{"compound": "NiSc", "space_group": "Pm-3m", "method": "OFR2", "computed band gap [eV]": 0.00}
{"compound": "Ti2GaSi", "space_group": "P6_3/mmc, #194", "method": "MS-PBEl", "computed band gap [eV]": 0.00}
{"compound": "C26H8I2F14N2O4", "space_group": "P-1", "method": "DFT-LDA", "computed band gap [eV]": 1.58}
{"compound": "URuB4", "space_group": "Cmmm", "system": "+2% uniaxial strain along [001]", "method": "r²SCAN+rVV10", "computed band gap [eV]": 0.00}
{"compound": "PdAu5Zn4", "space_group": "Cmmm", "method": "HSE06 hybrid DFT", "computed band gap [eV]": 0.00}
{"compound": "Ta2TiSiC4", "space_group": "P3m1, #156", "system": "(10-10) plane strained biaxially by -1%", "method": "PBEsol+DMFT", "computed band gap [eV]": 0.00}
{"compound": "vacancy-ordered double perovskite Rb2PtCl6", "space_group": "Fm-3m", "system": "+1% biaxial strain in the (001) plane", "method": "evGW0@r²SCAN", "computed band gap [eV]": 4.83}
{"compound": "Mg2Cd4Se2S3Te", "space_group": "Cm, #8", "system": "strained +1.8% in shear between [100] and [010]", "method": "evGW@r²SCAN", "computed band gap [eV]": 2.46}